Calculated properties

Q: What does PBE give for PdTeSe (P21/c) (+1.6% uniaxial strain along [001], other dimensions held)?
A: The average distance from each atom to its closest neighbor is 2.601 Å, the shortest center-to-vertex distance in the Te coordination polyhedron is 2.696 Å and the longest Te–X distance (X = first-shell neighbor) is 2.838 Å.

Q: What does PBEsol give for CoNi3Ge2Si2 (Pm) (+4.5% shear strain between [001] and [010])?
A: The average distance from each atom to its closest neighbor is 2.279 Å, the shortest center-to-vertex distance in the Co coordination polyhedron is 2.243 Å and the longest Co–X distance (X = first-shell neighbor) is 2.809 Å.

Task: estimate the PBEsol result for Ca4 O6 Pt1 (#167) (with the lattice vectors of Sr₄PtO₆).
Answer: average distance from each atom to its closest neighbor 2.215 Å and average distance from the Ca site to the atoms in its nearest-neighbour shell 2.611 Å

Q: What does PBEsol give for Nb7 Pt6 (#166) (with the lattice vectors of Nb₇Ni₆)?
A: The average distance from each atom to its closest neighbor is 2.529 Å and the average distance from the Pt site to its 12 nearest neighbors is 2.658 Å.

Q: What does r2SCAN give for In2Ga3As5 (Imm2) (-2.4% biaxial strain in the (001) plane, other dimensions held)?
A: The average distance from each atom to its closest neighbor is 2.453 Å, the shortest center-to-vertex distance in the Ga coordination polyhedron is 2.417 Å and the longest Ga–X distance (X = first-shell neighbor) is 2.443 Å.

Q: What does PBE give for Fe2 Pd3 Pt3 (#115) (with the lattice vectors of Fe₂Pt₃Ni₃)?
A: The average distance from each atom to its closest neighbor is 2.636 Å and the average distance from the Pd site to its 12 nearest neighbors is 2.647 Å.

Task: estimate the PBE result for Mn1 Ni6 O8 (#166) (+1% (0001) biaxial strain, out-of-plane dimension fixed).
Answer: average distance from each atom to its closest neighbor 2.017 Å, shortest center-to-vertex distance in the Ni coordination polyhedron 2.094 Å and longest Ni–X distance (X = first-shell neighbor) 2.109 Å

Q: What does PBEsol give for VW2CN2 (P3m1) (on the lattice of NbW2CN2)?
A: The average distance from each atom to its closest neighbor is 2.181 Å and the average distance from the V site to its 6 nearest neighbors is 2.190 Å.

Q: What does PBEsol give for Er (Fm-3m) (+1.6% uniaxial strain along [001], other dimensions held)?
A: The average distance from each atom to its closest neighbor is 3.500 Å, the shortest center-to-vertex distance in the Er coordination polyhedron is 3.500 Å and the longest Er–X distance (X = first-shell neighbor) is 3.528 Å.

Q: What does PBEsol give for Cr1 O9 W2 (#65) (with the lattice vectors of W₂MoO₉)?
A: The average distance from each atom to its closest neighbor is 1.879 Å and the average distance from the Cr site to its 6 nearest neighbors is 1.863 Å.

Task: estimate the PBEsol result for Co6 Ge6 Ti1 (#191) (-4.5% (0001) biaxial strain, out-of-plane dimension fixed).
Answer: average distance from each atom to its closest neighbor 2.377 Å, shortest center-to-vertex distance in the Co coordination polyhedron 2.339 Å and longest Co–X distance (X = first-shell neighbor) 2.459 Å

Task: estimate the PBEsol result for Ga3AlP3Sb (P3m1) (+3% biaxial strain in the (10-10) plane, other dimensions held).
Answer: average distance from each atom to its closest neighbor 2.445 Å, shortest center-to-vertex distance in the Sb coordination polyhedron 2.598 Å and longest Sb–X distance (X = first-shell neighbor) 2.716 Å

Q: What does PBE give for Ni3 Sb2 Sn2 (#12) (+2% (001) biaxial strain, out-of-plane dimension fixed)?
A: The average distance from each atom to its closest neighbor is 2.635 Å, the shortest center-to-vertex distance in the Sn coordination polyhedron is 2.683 Å and the longest Sn–X distance (X = first-shell neighbor) is 3.032 Å.

Q: What does PBEsol give for ordered Si₀.₇₅Ge₀.₂₅O₂ (#148) (+3% (0001) biaxial strain, out-of-plane dimension fixed)?
A: The average distance from each atom to its closest neighbor is 1.842 Å, the shortest center-to-vertex distance in the Si coordination polyhedron is 1.807 Å and the longest Si–X distance (X = first-shell neighbor) is 1.923 Å.

Task: estimate the PBE result for Hg1 S1 Se1 Zn1 (#25) (with the lattice vectors of CdZnSSe).
Answer: average distance from each atom to its closest neighbor 2.456 Å and average distance from the Hg site to its 4 nearest neighbors 2.625 Å

Task: estimate the PBEsol result for an isolated sheet of Bi2 Ge1 Te4 (uniaxial Δa/a_0 = -1%, with a the shortest lattice vector).
Answer: average distance from each atom to its closest neighbor 2.993 Å, thickness between the outermost atoms 10.97 Å, shortest center-to-vertex distance in the Te coordination polyhedron 2.957 Å, longest Te–X distance (X = first-shell neighbor) 3.232 Å and lateral strain ε_lat (in-plane) 0.228 %

Q: What does PBE give for ordered W₀.₈Mo₀.₂ (#69) (-1.5% (100) biaxial strain, out-of-plane dimension fixed)?
A: The average distance from each atom to its closest neighbor is 2.723 Å, the shortest center-to-vertex distance in the W coordination polyhedron is 2.720 Å and the longest W–X distance (X = first-shell neighbor) is 2.735 Å.

Q: What does PBEsol give for Au1 Ni5 Zn6 (#47) (uniaxial [100] strain of +1%, laterally clamped)?
A: The average distance from each atom to its closest neighbor is 2.520 Å, the shortest center-to-vertex distance in the Zn coordination polyhedron is 2.490 Å and the longest Zn–X distance (X = first-shell neighbor) is 2.879 Å.

Q: What does PBEsol give for Al1 As3 Ga1 In1 (#25) (with the lattice vectors of InGaAlSb₃)?
A: The average distance from each atom to its closest neighbor is 2.692 Å and the average distance from the As site to its 4 nearest neighbors is 2.715 Å.

Task: estimate the PBEsol result for Pb1 S5 Sn4 (#139) (+1.6% (001) biaxial strain, out-of-plane dimension fixed).
Answer: average distance from each atom to its closest neighbor 2.851 Å, shortest center-to-vertex distance in the S coordination polyhedron 2.825 Å and longest S–X distance (X = first-shell neighbor) 2.954 Å

Q: What does PBE give for an isolated sheet of S2 V1?
A: The average distance from each atom to its closest neighbor is 2.364 Å, the thickness between the outermost atoms is 2.981 Å, the length of lattice vector a is 3.178 Å and the average distance from the V site to its 6 nearest neighbors is 2.364 Å.

Task: estimate the PBE+D3(BJ) result for In3GaSe3S (P3m1) (+1.6% biaxial strain in the (0001) plane, other dimensions held).
Answer: average distance from each atom to its closest neighbor 2.603 Å, shortest center-to-vertex distance in the S coordination polyhedron 2.562 Å and longest S–X distance (X = first-shell neighbor) 2.562 Å

Task: estimate the PBEsol result for Bi1 Sb3 Se2 Te4 (#8) (+1.6% (001) biaxial strain, out-of-plane dimension fixed).
Answer: average distance from each atom to its closest neighbor 2.958 Å, shortest center-to-vertex distance in the Se coordination polyhedron 2.827 Å and longest Se–X distance (X = first-shell neighbor) 3.111 Å

Q: What does PBE give for Pt4Bi7Sb (R3) (+1.8% shear strain between [1-100] and [11-20])?
A: The average distance from each atom to its closest neighbor is 2.780 Å, the shortest center-to-vertex distance in the Pt coordination polyhedron is 2.714 Å and the longest Pt–X distance (X = first-shell neighbor) is 2.885 Å.